Calculated properties

* zinc-blende silicon carbide: GGA-PBEsol energy relative to the P63mc (form 1) structure 0.92 meV/atom
* 6H-ZnS (P63mc), started as P63mc (form 2): DFT-LDA (remark: doubtful: it includes the strain energy of another functional's geometry) energy relative to the P63mc (form 1) structure -0.12 meV/atom